{"compound": "La2FeCoO6", "space_group": "R-3", "system": "-1.5% uniaxial strain along [0001]", "method": "SCAN", "magnetic moment [μB per atom]": 0.50}
{"compound": "MgRhCo2C", "space_group": "P4/mmm", "system": "(001) in-plane biaxial strain of +2.25%", "method": "r2SCAN meta-GGA", "magnetic moment [μB per atom]": 0.46}
{"compound": "Ni3AuAl2", "space_group": "P6/mmm", "system": "same cell size and shape as Ni3AuIn2", "method": "r2SCAN meta-GGA", "remark": "doubtful", "magnetic moment [μB per atom]": 0.10}
{"compound": "CrZn3Se4", "space_group": "P-43m", "system": "(110)-layered antiferromagnetic order", "method": "HSE06 hybrid DFT", "magnetic moment [μB per atom]": 0.00}